At the r²SCAN level, the (113) facet of tetragonal ZrCuSi2 (space group P4/nmm) shows a work function of 4.06 eV.